Task: estimate the r2SCAN result for Ge(TeO<sub>3</sub>)<sub>2</sub> in P2<sub>1</sub>/c (300 K).
Answer: median speed (heat carriers along the worst direction) 1.3 km/s and median lifetime (heat carriers along the worst direction) 24 ps